First-principles data

r2SCAN+rVV10 gives C12H20Cl2ORuS [P-1] a shortest H–C distance of 1.08 Å, a d_NN(C–C) of 1.40 Å, a shortest O–S distance of 1.48 Å, a shortest Ru–C distance of 2.19 Å and a shortest Ru–Cl distance of 2.41 Å.

r²SCAN predicts that CoPaNpS4 [No. 2] has a shortest Co–S distance of 2.24 Å, a shortest Pa–S distance of 2.73 Å and a shortest Np–S distance of 2.77 Å.

r²SCAN predicts that La4AuIn [No. 11] has a shortest La–Au distance of 2.93 Å and a shortest La–In distance of 3.33 Å.

r²SCAN gives FeAu4 [No. 139] a shortest Fe–Au distance of 2.73 Å and a d_NN(Au–Au) of 2.87 Å.

r²SCAN predicts that Sr8InSn2 [No. 12] has a shortest Sr–Sn distance of 3.35 Å and a shortest Sr–In distance of 3.43 Å.

r²SCAN gives ThPaO4 [No. 166] a shortest Pa–O distance of 2.37 Å and a shortest Th–O distance of 2.41 Å.

r²SCAN gives Rb2KGa3F12 [R-3m] a shortest Ga–F distance of 1.82 Å, a shortest K–F distance of 2.66 Å and a shortest Rb–F distance of 2.75 Å.

r2SCAN+rVV10 gives CsAgBiBr5 [No. 15] a shortest Ag–Br distance of 2.67 Å, a shortest Bi–Br distance of 2.85 Å and a shortest Cs–Br distance of 3.52 Å.

r²SCAN predicts that Rb3Hg4F12 [Im-3] has a shortest Hg–F distance of 2.25 Å and a shortest Rb–F distance of 3.00 Å.

r²SCAN predicts that MgPt7Bi2P2 [No. 139] has a shortest Pt–P distance of 2.29 Å, a shortest Mg–Pt distance of 2.79 Å and a shortest Pt–Bi distance of 2.83 Å.

r2SCAN+rVV10 gives Ba6RhO [No. 162] a shortest Ba–O distance of 2.80 Å and a shortest Ba–Rh distance of 2.96 Å.

r²SCAN gives YSc2Pd9 [No. 123] a d_NN(Pd–Pd) of 2.80 Å, a shortest Sc–Pd distance of 2.80 Å and a shortest Y–Pd distance of 2.84 Å.

r2SCAN+rVV10 predicts that Rb4NaCe3S8 [R-3m] has a shortest Ce–S distance of 2.76 Å, a shortest Na–S distance of 2.92 Å and a shortest Rb–S distance of 3.25 Å.

r²SCAN gives NbVIrPt [No. 47] a shortest Nb–Ir distance of 2.75 Å and a shortest V–Pt distance of 2.75 Å.

r²SCAN gives LaMg16Al12 [No. 217] a d_NN(Al–Al) of 2.73 Å, a shortest Mg–Al distance of 2.83 Å, a d_NN(Mg–Mg) of 3.00 Å and a shortest La–Al distance of 3.25 Å.

r²SCAN predicts that CoPd12Au3 [P4/mmm] has a shortest Co–Pd distance of 2.70 Å, a d_NN(Pd–Pd) of 2.70 Å and a shortest Pd–Au distance of 2.78 Å.